Calculated properties

Co2 Rh3 Ru2 Ti1 [Pmm2, no. 25] was studied in PET-OMat-S (machine-learned potential), where its transverse acoustic velocity vT in polycrystalline form equals 3.016 km s⁻¹ and its ΘD (elastic) equals 421.8 K.

Within MACE-MPA-0 (machine-learned potential), Cd2 Ga9 La3 Zn1 [F222, no. 22] is found to have a transverse acoustic velocity vT in polycrystalline form of 2.192 km s⁻¹ and a ΘD (elastic) of 262.3 K.

Hf8InGaAl2N4 [Imm2] was studied in PET-MAD-S 1.6 (machine-learned potential), where its transverse acoustic velocity vT in polycrystalline form equals 3.056 km s⁻¹ and its ΘD (elastic) equals 399.2 K.

Within PET-OMat-S (machine-learned potential), Al1 Co5 Ir4 Pt2 [I4/mmm, no. 139] is found to have a transverse acoustic velocity vT in polycrystalline form of 2.683 km s⁻¹ and a ΘD (elastic) of 374.7 K.

Sc2Pd2Pt2Zn3 [Cm] was studied in PET-OMat-S (machine-learned potential), where its transverse acoustic velocity vT in polycrystalline form equals 1.989 km s⁻¹ and its ΘD (elastic) equals 264.6 K.

Within MACE-MPA-0+D3(BJ) (machine-learned potential), ordered Cs2Cd0.5Hg0.5Te2 [I222, no. 23] is found to have a transverse acoustic velocity vT in polycrystalline form of 1.147 km s⁻¹ and a ΘD (elastic) of 107.6 K.

Al4 Cu3 Mn1 [P4/mmm, no. 123] was studied in DFT-PBEsol, where its transverse acoustic velocity vT in polycrystalline form equals 3.318 km s⁻¹ and its ΘD (elastic) equals 473.2 K.

Sr2RuCuO6 [I4/m] was studied in DFT-PBEsol, where its transverse acoustic velocity vT in polycrystalline form equals 2.918 km s⁻¹ and its ΘD (elastic) equals 426.8 K.